Simulation summary

formula & space group & system & experiment & functional & result \\
\hline
La2Rh3Zn & R-3m & - & - & PBEsol & density of electronic states g(E) within roughly 0.4 eV on either side of the Fermi level 0.490 states/eV per atom \\
Mg5Zr2Ta2 & Immm & - & - & r2SCAN+rVV10 & density of electronic states g(E) within roughly 0.4 eV on either side of the Fermi level 0.620 states/eV per atom \\
Nb5CuO6 & Cm & two dopants in close proximity & - & r²SCAN & density of electronic states g(E) within roughly 0.4 eV on either side of the Fermi level 0.299 states/eV per atom \\
TaSe2 & P-6m2 & - & - & r2SCAN+rVV10 & density of electronic states g(E) within roughly 0.4 eV on either side of the Fermi level 0.625 states/eV per atom \\
SrMg2Pd & Cmcm & - & - & r²SCAN & density of electronic states g(E) within roughly 0.4 eV on either side of the Fermi level 0.525 states/eV per atom \\
Ca3Pd8Au & Cm & neutral Ca vacancy (next to 3 Au, 1 Ca and 12 Pd), 36-atom cell & - & HSE06 & density of electronic states g(E) within roughly 0.4 eV on either side of the Fermi level 0.441 states/eV per atom \\
D03 Fe3Ge & - & Ag_Fe center (next to 4 Fe and 4 Ge), dopant: Ag, 16.7% & - & PBEsol & density of electronic states g(E) within roughly 0.4 eV on either side of the Fermi level 0.720 states/eV per atom; near-EF spin polarization -20.25 %; net spin magnetic moment per cell 9.514 μ_B; max. atomic spin moment ms 2.544 μ_B \\
TaMo3Ge4Si4 & Pm & Al_Si center (next to 3 Ge, 3 Mo, 2 Si and 2 Ta), 1 in every 8 substituted & - & r²SCAN & density of electronic states g(E) within roughly 0.4 eV on either side of the Fermi level 0.287 states/eV per atom \\
Mn3GaN & Pm-3m & - & ordered moment 2.34 μB (cubic, for Mn, 4.2 K) & r²SCAN & density of electronic states g(E) within roughly 0.4 eV on either side of the Fermi level 0.737 states/eV per atom; near-EF spin polarization -35.76 %; max. atomic spin moment ms 2.866 μ_B \\
LaCu2GeSi & I4mm & - & - & vdW-DF3-opt2 & density of electronic states g(E) within roughly 0.4 eV on either side of the Fermi level 0.281 states/eV per atom \\
Nb2RhCo2 & P4/mbm & neutral Nb-on-Rh antisite, 30-atom cell & - & AM05 & density of electronic states g(E) within roughly 0.4 eV on either side of the Fermi level 0.804 states/eV per atom \\
Ca2Pd3AuGa4 & C222 & - & - & OFR2 & density of electronic states g(E) within roughly 0.4 eV on either side of the Fermi level 0.497 states/eV per atom \\
Ti5Hf2C2N5 & P-1 & neutral V_N center (next to 3 Hf and 3 Ti), 28-atom host supercell & - & r2SCAN+SOC & density of electronic states g(E) within roughly 0.4 eV on either side of the Fermi level 0.336 states/eV per atom \\
In4N3As & Pmm2 & Si_In center (next to 2 N), 1 in every 16 substituted & - & r2SCAN+SOC & density of electronic states g(E) within roughly 0.4 eV on either side of the Fermi level 0.074 states/eV per atom \\
Sc3SiSe2 & C2/c & - & - & r2SCAN+SOC & density of electronic states g(E) within roughly 0.4 eV on either side of the Fermi level 0.333 states/eV per atom \\
tetragonal Fe2B & I4/mcm & Sb substituting for Fe, 1 in 16 & - & HISS & density of electronic states g(E) within roughly 0.4 eV on either side of the Fermi level 0.211 states/eV per atom; near-EF spin polarization -20.49 %; net spin magnetic moment per cell 41.04 μ_B; max. atomic spin moment ms 3.126 μ_B \\